When Cu3Co6Se8 (copper cobalt selenide) (P-4m2) is calculated with r2SCAN, the formation energy is -0.21 eV/atom. When BiMgF6 (bismuth magnesium fluoride) (Fm-3m) is calculated with r2SCAN, the calculated least direct gap is 0.62 eV.